compound; symmetry; system; functional; remark; result
RbLi2YCl6; R-3; +1.8% shear strain between [0001] and [1-100]; DFT-PBEsol; without LO-TO splitting; maximum zone-center phonon frequency (no LO-TO splitting) 323 1/cm
RbK2TlCl4; P2/m; -; rSCAN; -; calculated bandgap 4.50 eV
Li2CuP; F-43m; -; DFT-r2SCAN; -; orientationally averaged effective hole mass (harmonic average) 0.256 m_0
InAl2P2Sb; Cm; -; DFT (LDA); -; cell volume per atom 24.0 Å^3/atom